Task: estimate the OFR2 result for tetragonal PtAg$_{3}$ (I4/mmm).
Answer: volume per atom 16.3 A^3/atom

Task: estimate the AM05 result for rhombohedral NiAg$_{2}$Mn$_{2}$O$_{6}$ (R3).
Answer: maximum atom-resolved spin moment 2.605 Bohr magnetons